DFT results

BaAgAuF6 (space group C2) (+2.25% shear strain between [001] and [010]) was studied in HSE06 (remark: without LO-TO splitting), where its maximum zone-center phonon frequency (no LO-TO splitting) equals 627 cm-1. Within PBEsol, LaAgSi (space group I4_1md) (+2.4% (001) biaxial strain) (remark: without LO-TO splitting) is found to have a maximum zone-center phonon frequency (no LO-TO splitting) of 294 cm-1. Within SOGGA, In5GaAs2Sb4 (space group C2) (+3% (001) biaxial strain) (remark: without LO-TO splitting) is found to have a maximum zone-center phonon frequency (no LO-TO splitting) of 209 cm-1. Within rVV10, BiIn3Se6 (space group Pm) (on the lattice of BiSb3Se6) (remark: without LO-TO splitting) is found to have a maximum zone-center phonon frequency (no LO-TO splitting) of 186 cm-1. Mg3SSe2 (space group P3m1) was studied in r2SCAN (remark: without LO-TO splitting), where its maximum zone-center phonon frequency (no LO-TO splitting) equals 383 cm-1. ordered RaSr0.5Ca0.5Br4 (space group C2/m) (uniaxial strain ∥ [010]: +3%, transverse dimensions constant) was studied in PBEsol (remark: without LO-TO splitting), where its maximum zone-center phonon frequency (no LO-TO splitting) equals 151 cm-1. YRuGa (space group P-6m2) was studied in PBEsol (remark: without LO-TO splitting), where its maximum zone-center phonon frequency (no LO-TO splitting) equals 239 cm-1. L12 Pt3Ga (space group Pm-3m) was studied in BEEF-vdW (remark: without LO-TO splitting), where its maximum zone-center phonon frequency (no LO-TO splitting) equals 178 cm-1. Within PET-OMat-S (machine-learned potential), TaAgCu2 (space group P4/mmm) (remark: without LO-TO splitting) is found to have a maximum zone-center phonon frequency (no LO-TO splitting) of 204 cm-1. Within PET-OMat-S (machine-learned potential), ordered ZrTe0.75Se0.25 (space group C2) (remark: without LO-TO splitting) is found to have a maximum zone-center phonon frequency (no LO-TO splitting) of 232 cm-1. Within HSE06, SrPt2Zn3 (space group P6/mmm) (remark: without LO-TO splitting) is found to have a maximum zone-center phonon frequency (no LO-TO splitting) of 220 cm-1. Within PET-OMat-S (machine-learned potential), InAl3B2As6 (space group P3m1) (remark: without LO-TO splitting) is found to have a maximum zone-center phonon frequency (no LO-TO splitting) of 608 cm-1. Within r2SCAN, Li2Zn (space group Cmcm) (remark: without LO-TO splitting) is found to have a maximum zone-center phonon frequency (no LO-TO splitting) of 421 cm-1. Within PBEsol, Ni2CoIn3 (space group Cmmm) (remark: without LO-TO splitting) is found to have a maximum zone-center phonon frequency (no LO-TO splitting) of 259 cm-1. BaWSe4 (space group I41/amd) (+1% biaxial strain in the (001) plane) was studied in r2SCAN (remark: without LO-TO splitting), where its maximum zone-center phonon frequency (no LO-TO splitting) equals 320 cm-1. Within BEEF-vdW, L12 Ag3In (+0.5% [111] uniaxial strain) (remark: doubtful: the k-mesh, or the interpolation on it, may be too coarse; without LO-TO splitting) is found to have a maximum zone-center phonon frequency (no LO-TO splitting) of 134 cm-1. MnIrCoSi (space group F-43m) (under 12 GPa) was studied in r2SCAN (remark: without LO-TO splitting), where its maximum zone-center phonon frequency (no LO-TO splitting) equals 317 cm-1. NiPtPd8Bi2 (space group C2/m) was studied in PET-MAD-S 1.6 (machine-learned potential) (remark: without LO-TO splitting), where its maximum zone-center phonon frequency (no LO-TO splitting) equals 186 cm-1. Within HSE06, Cu2HgSiS4 (space group Pc) (remark: without LO-TO splitting) is found to have a maximum zone-center phonon frequency (no LO-TO splitting) of 526 cm-1. Within AM05, CdSc3N (space group Pm-3m) (remark: without LO-TO splitting) is found to have a maximum zone-center phonon frequency (no LO-TO splitting) of 436 cm-1. Within r2SCAN+D3(BJ)-ATM, KLuO2 (space group P6_3/mmc) (constrained to the KYO2 lattice) (remark: without LO-TO splitting) is found to have a maximum zone-center phonon frequency (no LO-TO splitting) of 487 cm-1. Within Stillinger-Weber (force field), ordered Cd0.25Zn0.75Se0.75Te0.25 (space group R3m) (remark: without LO-TO splitting) is found to have a maximum zone-center phonon frequency (no LO-TO splitting) of 321 cm-1. Within r2SCAN, YAuGe (space group P6_3mc) (remark: without LO-TO splitting) is found to have a maximum zone-center phonon frequency (no LO-TO splitting) of 199 cm-1. Ga3Al2PAs4 (space group R3m) (-2.4% uniaxial strain along [11-20]) was studied in PBEsol0 (remark: without LO-TO splitting), where its maximum zone-center phonon frequency (no LO-TO splitting) equals 401 cm-1.